formula; space group; case; functional; remark; result
SiH3CH3 adsorbed on Co/Si-terminated CoSi(100) precovered with 1.3 iPr-amd per nm²; -; 1.56 nm² cell, iPr-amd: N,N'-diisopropylacetamidinate; rev-vdW-DF2; it may split as it lands; longest Si-H bond length within the adsorbate 1.78 Å
α-Ga2O3 (R-3c) with Ce on 3.12% of the Ga sites (1.3×10²¹ cm⁻³); -; periodic array of neutral dopants, at the undoped r2SCAN lattice, no spin-orbit coupling; TASK on r2SCAN geometries; "not checked against measurements; dopant states pin the Fermi level, so the carrier count is an estimate"; "Fermi level above the conduction band edge (undoped host with as many electrons in rigid bands) 0.349 eV; density of states at the Fermi level (undoped host with as many electrons in rigid bands) 7.1e+20 per eV per cm³"
the reaction NH2* + O* → NH* + OH* on Sc/Si-terminated ScSi(010) (axes c < a < b); -; -; harmonic transition-state theory on rev-vdW-DF2; this method missed its lab check on barriers; "log10 of the forward rate constant in s⁻¹ (200 °C, per site at unit coverages) 2.1; log10 of the forward rate constant in s⁻¹ (300 °C, per site at unit coverages) 4.0; log10 of the forward rate constant in s⁻¹ (400 °C, per site at unit coverages) 5.3; log10 of the backward rate constant in s⁻¹ (300 °C, per site at unit coverages) 9.9"
reaction AlCl* → Al* + Cl* on Al/Rh-terminated RhAl(110) precovered with 5.9 Cl per nm²; -; cell cross-section 1.01 nm^2; r2SCAN+rVV10//rev-vdW-DF2; "the same calculation in rev-vdW-DF2 missed its lab check on clean surfaces' barriers; any barrier to entering the layer is left out; only an estimate, as no saddle converged"; energy of the transition state relative to the gas-phase reactant -1.22 eV
amorphous ternary oxide containing indium and gallium in a mole ratio of 1 to 2; -; "O atom (neighbours Ga at 1.91 Å (which has 5 O), Ga at 1.93 Å (4 O), In at 2.21 Å (6 O), In at 2.35 Å (5 O); 2.06 Å from the defect) at an O vacancy (charge +2; the missing O was bonded to 1 In and 2 Ga; nearest metals In at 1.9 Å, Ga at 2.0 Å, Ga at 2.1 Å, In at 3.3 Å and In at 3.4 Å)"; r2SCAN with a full core hole; "such values missed their lab check; a learned potential made the glass; includes a lasting rearrangement of the glass"; "shift of the onset of the O K-edge absorption (relative to the same atom without the defect) 0.13 eV; shift of the centroid of the O K-edge absorption (relative to the same atom without the defect) -0.91 eV"
a-In–Ga–Zn–O with cation ratio In:Ga:Zn = 10:1:1; -; "10 O atoms (those within 4 Å of the defect) at an O vacancy (charge 0; the missing O was bonded to 4 In; nearest metals In at 1.7 Å, In at 2.0 Å, In at 2.5 Å, In at 2.9 Å and Zn at 3.7 Å)"; DFT-r2SCAN; "not checked against measurements; a learned potential made the glass"; mean initial-state O 1s binding-energy shift (relative to the same atoms without the defect) 0.04 eV
InAlP2 (P-4m2) with 1.56% of the P sites occupied by Se (3.4×10²⁰ cm⁻³); -; ordered alloy phase, periodic dopants in the neutral charge state, undoped r2SCAN lattice vectors, spin-orbit effects omitted; LAK on r2SCAN geometries; the same calculation in HSE06 missed its lab check; calculated change in the band gap on doping (between the host-like band edges) -0.013 eV
the gas-phase dissociative electron attachment e⁻ + PMe2(tBu) → PMe2 + tBu⁻; -; -; ωB97M-V//ωB97X-D3(BJ); not checked against measurements; thermochemical threshold energy at 0 K 2.96 eV
cubic boron nitride; -; zinc-for-boron substitution, net magnetization 2 μB (q = +1), 1 μB (q = 0); DFT-HSE06; -; "mass-weighted displacement ΔQ between the charge states (+1/0) 0.50 amu^½ Å; largest displacement of an atom between the charge states (+1/0) 0.04 Å"
the reaction cyclo[CH2CH2CHCHCH]* → CpH* + H* on Al/Ru-terminated RuAl(110); -; -; r2SCAN+rVV10//rev-vdW-DF2; "the same calculation in rev-vdW-DF2 missed its lab check; the slab's lower magnetic state isn't used"; activation barrier from the adsorbed reactant 0.09 eV
amorphous Al2O3 with 7.2×10¹⁴ F atoms/cm²; -; ligand transfer F* + B(CH3)3 → CH3* + BF(CH3)2, which hands CH3 to a top Al atom (originally bonded to 2 O and 2 F), 1.11 nm^2 surface supercell; r2SCAN+rVV10; "one patch of a glass that a learned potential made; the surface is metastable, as it has a lower form"; "zero-point correction to the activation barrier (from the adsorbed state) 0.01 eV; zero-point correction to the transition-state energy (relative to the separated reactants) 0.05 eV; zero-point correction to the adsorption energy before reaction 0.04 eV; zero-point correction to the reaction energy (from the separated reactants to the separated products) 0.00 eV"
Ga at the Ru(0001)/O-terminated α-quartz SiO2(0001) coincidence interface; -; lowest-energy interstitial site, 1 solute per 0.82 nm², 13:4 surface-cell coincidence, twist 13.9°, SiO2 strain -0.9% and -0.9%; DFT-r2SCAN; "not checked against measurements; an idealized interface, with no sites tried inside the SiO2"; segregation energy from a substitutional site in bulk Ru (negative if bound) -1.14 eV
diamond-cubic Ge; Fd-3m, #227; V_Ge–H_i pair, at the measured lattice, charge -2, spin 1/2, about Cs symmetry, nucleus: Ge with 3 Ge at 2.47 to 2.54 Å and 1 H at 2.64 Å, with the most spin, mean of 2 alike; PBEsol on HSE06 geometries; "probably depends on the cell's size; sensitive to the k-mesh; the isotropic part lacks core polarization"; "isotropic ⁷³Ge hyperfine coupling a -115 MHz; axial ⁷³Ge hyperfine coupling b (A∥ = a + 2b) -4.34 MHz"
polar orthorhombic HfO2; Pca21, #29; Sc_Hf–Ta_Hf pair, +1 charge state, S = 1/2, symmetry close to C1; r2SCAN on HSE06 geometries; the electron may be partly the host's own; "net spin on all the Hf atoms -0.03 electrons; net spin on all the O atoms 1.04 electrons; net spin on all the Sc atoms -0.01 electrons; net spin on all the Ta atoms 0.00 electrons"
a-In–Ga–Zn–O with cation ratio In:Ga:Zn = 1:1:2; -; "In atom (bonded to 5 O; 2.83 Å from the defect) at interstitial H (charge -1; as a hydroxyl; nearest metals Zn at 2.4 Å, Zn at 2.5 Å, Zn at 2.6 Å, Zn at 2.7 Å and In at 2.8 Å)"; DFT-r2SCAN; "not checked against measurements; a learned potential made the glass; it may ionize in a larger cell; metals trap two of the electrons, and in HSE06 such forms are almost never as stable as charge +1; without the cell's charged background, about 0.2 eV higher per unit of positive charge; with the core hole its sign may differ"; "initial-state In 1s binding-energy shift (relative to its element's mean in the defect-free film) -0.11 eV; initial-state In 1s binding-energy shift (relative to the same atom without the defect) 0.00 eV"
A-type La2O3; -; Ta_i center, minimum-energy geometry along the jump path; DFT-HSE06; "a rival form or path lies close; the supercell may bias an open shell's anisotropy; not checked against measurements"; "lowest principal value of the elastic dipole (positive if it expands the crystal) (charge +2, Fermi level at the valence band top) 4.7 eV; middle principal value of the elastic dipole (positive if it expands the crystal) (charge +2, Fermi level at the valence band top) 4.8 eV; highest principal value of the elastic dipole (positive if it expands the crystal) (charge +2, Fermi level at the valence band top) 17.5 eV"
amorphous ternary oxide containing indium and zinc in a mole ratio of 1 to 2; -; "O atom (bonded to 3 In and 1 Zn; 3.58 Å from the defect) at interstitial H (charge -1; as H on metal; nearest metals Zn at 1.9 Å, In at 1.9 Å, Zn at 1.9 Å, Zn at 3.2 Å and Zn at 3.2 Å)"; LAK on r2SCAN geometries; "such values missed their lab check; a learned potential made the glass; usually not the lowest form at this charge; includes a lasting rearrangement of the glass"; quadrupole coupling C_Q of ¹⁷O -2.30 MHz
bilayer of MoSSe (S-Mo-Se from the bottom) on MoSSe (Se-Mo-S from the bottom) sliding from AbA BcB to AbA CaC stacking; -; 4 GPa pressure applied perpendicular to the layers, first letter is the lowest site, anion sites in capitals; optB86b-vdW; not checked against measurements; "lattice constant (fixed at the lone layer's) 3.225 Å; change in the electrostatic potential step (vacuum above minus below) 248.5 mV; switchable 2D polarization (half the magnitude of the change in the vertical dipole per area) 1.100 pC/m; 2D elastic constant C11 of one layer 127.1 N/m; 2D elastic constant C12 of one layer 28.4 N/m"
sinoite (Si2N2O); -; B_Si–P_Si pair, lowest formation energy configuration for each q; DFT-r2SCAN; "the supercell may bias an open shell's anisotropy; not checked against measurements"; "lowest principal value of the elastic dipole (positive if it expands the crystal) (charge +1, Fermi level at the valence band top) -18.3 eV; middle principal value of the elastic dipole (positive if it expands the crystal) (charge +1, Fermi level at the valence band top) -14.4 eV; highest principal value of the elastic dipole (positive if it expands the crystal) (charge +1, Fermi level at the valence band top) -12.3 eV"
KNbO3 perovskite; -; (110) film, -2% biaxial epitaxial strain, Amm2, a_pc ≤ b_pc; PBEsol on r2SCAN+rVV10 geometries; this method missed its lab check; "optical permittivity along a 5.37; optical permittivity along b 5.37; optical permittivity along c 5.98"
reaction Ir(EtCp)(chd)* → Ir(chd)* + (EtCp)* on Ir(211) precovered with 7.7 O per nm²; -; 1.82 nm² cell, chd: 1,3-cyclohexadiene; rev-vdW-DF2; the barrier may be too high, as the path starts above the reactants' lowest state; "Ir-C distance in the transition state (breaking bond) 2.69 Å; magnitude of the transition state's imaginary frequency (rigid slab) 267 cm-1; net Bader charge on the adsorbate in the transition state 0.29 e; zero-point correction to the forward barrier -0.01 eV"
vanadium on W's site in free-standing monolayer WSi2N4; -; -; DFT-HSE06; such sites, shapes and spins missed their lab check; "net spin moment (charge 0) 1 μB; distance from the V atom to its nearest neighbour, N (charge 0) 2.06 Å; Bader charge of the V atom (charge 0) 1.70 e; net spin moment (charge -1) 0.0 μB; distance from the V atom to its nearest neighbour, N (charge -1) 2.05 Å; Bader charge of the V atom (charge -1) 1.70 e"
amorphous In-Ga-Zn oxide (In:Ga:Zn = 1:3:6); -; "O atom (bonded to 2 In and 2 Zn; 3.70 Å from the defect) at an O vacancy holding one H (charge -1; as H on metal; the missing O was bonded to 1 In, 1 Ga and 2 Zn; nearest metals Zn at 1.5 Å, Ga at 1.7 Å, Zn at 2.0 Å, In at 2.6 Å and Ga at 3.5 Å)"; LAK on r2SCAN geometries; "such values missed their lab check; a learned potential made the glass; metals trap two of the electrons, and in HSE06 such forms are almost never as stable as charge +1"; quadrupole coupling C_Q of ¹⁷O -2.13 MHz
clean (110) surface of tungsten; -; "band of the C-C stretch of CH bonded to two C and W (the 2nd highest in wavenumber of 3 such; one mode per cell) at the reacting site after the step aniline → NHPh* + H* (aniline dissociates at a bond to H), supercell cross-section 1.1 nm²"; r2SCAN+rVV10; the product may have lower forms; "mean length of the stretching bonds 1.461 Å; Cartesian force constant between the bond's two atoms (along the bond) 21.8 eV/Å²"
the gas-phase dissociative electron attachment e⁻ + W(O)Et4 → WEt4⁻ (rearranged) + O; -; -; ωB97M-V//ωB97X-D3(BJ); not checked against measurements; thermochemical threshold energy at 0 K 6.22 eV
cobalt silicide CoSi2; Fm-3m, #225; cleavage through a sheet of Cu on Co sites in the (111) plane, fluorite lattice, Cu sheet at 2.05 per nm² = 1 per 4 2D primitive cells, neutral cell, interplanar spacing at the cut 1.53 Å, Si termination on both cleaved faces; RPBE on rescaled r2SCAN geometries; not checked against measurements; "change in the rigid work of separation per Cu atom (from the pure crystal's) -0.45 eV; peak traction (in rigid separation, estimated at r2SCAN's peak opening) 24.6 GPa; relative change in the peak traction (from the pure crystal's, estimated at r2SCAN's peak opening) -2.1 %"
gaseous ScCl2(SMe); -; name: dichloro(methanethiolato)scandium; binary-encounter-Bethe (BEB) theory on G0W0 levels//ωB97X-D3(BJ); not checked against measurements; "total electron-impact ionization cross section at 10 eV 0.0544 Å²; total electron-impact ionization cross section at 12 eV 0.686 Å²; total electron-impact ionization cross section at 15 eV 3.29 Å²; total electron-impact ionization cross section at 20 eV 7.61 Å²; total electron-impact ionization cross section at 30 eV 13.1 Å²; total electron-impact ionization cross section at 50 eV 17.0 Å²"
amorphous ternary oxide containing indium and zinc in a mole ratio of 1 to 3; -; "Zn atom (bonded to 4 O; 3.14 Å from the defect) at an O vacancy holding two H (charge 0; as two H on metals; the missing O was bonded to 4 Zn; nearest metals Zn at 1.7 Å, Zn at 2.0 Å, Zn at 2.5 Å, Zn at 3.1 Å and Zn at 3.4 Å)"; HSE06 on r2SCAN geometries; "such values missed their lab check; a learned potential made the glass; includes a lasting rearrangement of the glass"; quadrupole coupling C_Q of ⁶⁷Zn -25.3 MHz
Ru(Me-amd)2(CO)2 adsorbed on Ru(0001) precovered with 3.8 NH per nm²; -; 1.59 nm² cell, Me-amd: N,N'-dimethylacetamidinate; rev-vdW-DF2; -; "longest Ru-C bond length within the adsorbate 2.13 Å; longest C-O bond length within the adsorbate 1.21 Å"
a-InGaZnO4 with 6.9 surface OH sites per nm²; -; "band of the Ga-O stretch of O bonded to Ga and Si (mixed with the Si-O stretch of O bonded to Ga and Si; one mode per cell) at the reacting site after the step O-H* + SiH3(NiPr2) → O-SiH3* + HNiPr2, supercell cross-section 1.2 nm²"; rev-vdW-DF2; "not checked against measurements; one small patch, and a learned potential made the glass; the product may have lower forms"; infrared intensity (per cell, field normal to the surface) 2.4 km/mol
loss of the Cp ligand from surface-bound AlCpCl2, with AlCl2 and Cp both left adsorbed, on Al/Ir-terminated IrAl(110); -; -; RPBE//rev-vdW-DF2; an adsorbate's ring lies on the surface, and has nearly left its metal; activation barrier from the adsorbed reactant 0.81 eV
gaseous Co(acac)(C4H6); -; name: (acetylacetonato)(butadiene)cobalt; ωB97M-V without VV10//ωB97X-D3(BJ); "not checked against measurements; spin-contaminated"; mean static electronic polarizability 22.1 Å³